{"compound": "one nitrogen atom incorporated on the silicon sublattice of TiSi at 3.4 Å below the Si/Ti-terminated (210) face", "system": "axes b < c < a, N relaxes off the site", "method": "BEEF-vdW on rescaled rev-vdW-DF2 geometries", "remark": "the same calculation in rev-vdW-DF2 missed its lab check on pure metals", "substitution energy E_sub with NH3 gas minus 3/2 H2 as the N reservoir and solid Si as the Si reservoir [eV]": 1.24, "energy of the impurity at this site relative to the same kind of site 5.0 Å deep (negative means more stable here) [eV]": -0.36}
{"compound": "arsenic incorporated at one Si lattice site 2.5 Å beneath the Si-terminated (112) surface of WSi2 (tetragonal)", "method": "r2SCAN+rVV10 on rescaled rev-vdW-DF2 geometries", "remark": "the same calculation in rev-vdW-DF2 missed its lab check on pure metals", "substitution energy E_sub with AsH3 gas minus 3/2 H2 as the As reservoir and solid Si as the Si reservoir [eV]": 0.27, "energy of the impurity at this site relative to the same kind of site 4.4 Å deep (negative means more stable here) [eV]": 0.13}
{"compound": "one platinum atom incorporated on the cobalt sublattice of CoSi at 4.3 Å below the Co/Si-terminated (100) face", "method": "r2SCAN+rVV10 on rescaled rev-vdW-DF2 geometries", "remark": "the same calculation in rev-vdW-DF2 missed its lab check on pure metals; the slab may have a lower magnetic state; the clean slab may be magnetic", "E_f(Pt_Co) vs. solid Pt and FM bulk Co [eV]": 0.53}
{"compound": "Ru-doped ferromagnetic Ni(100) (one Ni site substituted, 3.4 Å below the surface)", "method": "BEEF-vdW on rescaled rev-vdW-DF2 geometries", "remark": "the same calculation in rev-vdW-DF2 missed its lab check on pure metals", "E_f(Ru_Ni) vs. solid Ru and FM bulk Ni [eV]": 0.47, "energy of the impurity at this site relative to the same kind of site 5.2 Å deep (negative means more stable here) [eV]": 0.03}
{"compound": "substitutional C at a site 2.2 Å below the Ti(0001) surface", "method": "rev-vdW-DF2", "remark": "this method missed its lab check on pure metals; magnetic, but relaxed without spin; a whole plane shifted sideways, so it may depend on the slab's size; metastable, as a structure with a displaced host atom lies over 1 eV lower", "substitutional defect formation energy (μ_C from gaseous CH4 minus 2 H2, μ_Ti from bulk solid Ti) [eV]": 1.58}
{"compound": "amorphous Ni60Nb40 with one Nb atom replaced by Cu", "system": "mean over sites", "method": "PBEsol on r2SCAN geometries", "remark": "not checked against measurements; a learned potential made the glass; only 2 sites gave a value", "ΔE_sub, reference: bulk Cu, bulk Nb [eV]": 0.68}
{"compound": "single I-for-Mo substitution 4.6 Å deep in the Mo/Si-terminated (110) slab of tetragonal MoSi2", "method": "rev-vdW-DF2", "remark": "this method missed its lab check on pure metals", "E_sub (I from HI(g) − ½H2(g), Mo to Mo(s)) [eV]": 7.58}
{"compound": "substitutional In on one Al site 4.7 Å below the Al-terminated θ-CuAl2(001) surface", "method": "r2SCAN+rVV10 on rescaled rev-vdW-DF2 geometries", "remark": "the same calculation in rev-vdW-DF2 missed its lab check on pure metals", "substitution energy E_sub with InH3 gas minus 3/2 H2 as the In reservoir and solid Al as the Al reservoir [eV]": -1.34}
{"compound": "Cl in place of one Ti atom 2.2 Å below the TiN(100) surface", "system": "Cl relaxes off the site", "method": "BEEF-vdW on rescaled rev-vdW-DF2 geometries", "remark": "the same calculation in rev-vdW-DF2 missed its lab check on pure metals; metastable, as the impurity lies over 1 eV lower away from the site", "E_sub (Cl from HCl(g) − ½H2(g), Ti to Ti(s)) [eV]": 9.33}
{"compound": "one Cl atom filling a single Si vacancy in the top atomic layer of the Si-terminated (011) facet of IrSi", "system": "axes b < a < c, Cl relaxes off the site", "method": "rev-vdW-DF2", "remark": "this method missed its lab check on pure metals", "E_sub (Cl from HCl(g) − ½H2(g), Si to Si(s)) [eV]": 1.25}
{"compound": "Ru-doped stepped Mo(321) (one dopant atom on the Mo site 0.7 Å below the surface)", "method": "r2SCAN+rVV10 on rescaled rev-vdW-DF2 geometries", "remark": "the same calculation in rev-vdW-DF2 missed its lab check on pure metals", "substitution energy of Ru for Mo relative to bulk Ru and bulk Mo [eV]": 0.03, "energy of the impurity at this site relative to the same kind of site 4.0 Å deep (negative means more stable here) [eV]": -0.50}
{"compound": "Ni substituting for one Ta atom at a depth of 4.2 Å in Si-terminated TaSi2(10-12)", "method": "rev-vdW-DF2", "remark": "this method missed its lab check on pure metals", "formation energy of substitutional Ni with respect to elemental solid Ta and ferromagnetic bulk Ni [eV]": 2.35}